Simulation summary

| Compound | Symmetry | Functional | Result |
|---|---|---|---|
| TaZn5Zr6 | No. 71 | r2SCAN | real part of the relative permittivity at 633 nm 5.8; imaginary permittivity ε″ at 633 nm 24 |
| LaRhO3 | Pnma | r2SCAN | principal EFG component Vzz at the La site -10.1 ×10²¹ V/m²; (Vxx − Vyy)/Vzz at the La site 0.39; unsigned quadrupole coupling constant (QCC) of La 50.3 MHz; highest ν_NQR(La) 10.6 MHz; principal EFG component Vzz at the Rh site -1.87 ×10²¹ V/m²; (Vxx − Vyy)/Vzz at the Rh site 0.70 |
| MoPt3Zn2 | No. 123 | r2SCAN | ρλ along the worst axis 10.9 ×10⁻¹⁶ Ω m² |
| CuSe4Ti2 | No. 12 | r2SCAN | per-atom electron population of the occupied Cu(3d) states 9.7; mean energy of the filled copper 3d states measured from the Fermi level -2.67 eV; per-atom electron population of the occupied Ti(3d) states 2.8; mean energy of the filled titanium 3d states measured from the Fermi level -2.93 eV; per-atom electron population of the occupied Se(4p) states 4.6; mean energy of the filled selenium 4p states measured from the Fermi level -3.80 eV |
| NiRhTa2 | No. 99 | r2SCAN | free-carrier plasma energy without interband screening 3.87 eV; minimum unscreened ħω_p over polarizations 2.87 eV; lowest plasmon energy 16.24 eV; solar absorptance αs (opaque) 41 %; daylight transmittance of a 10 nm film 18 %; hyperbolic window width 0.00 eV |
| AlNiS2 | No. 24 | HSE06 | computed smallest direct band-gap energy Eg,dir 2.05 eV |
| AlFe5Mn2 | No. 139 | r2SCAN | ρλ along the worst axis 37.9 ×10⁻¹⁶ Ω m²; spin polarization P of the electric current 29 % |
| Zr8C4O | P-4m2 | r2SCAN | bulk modulus 168 GPa |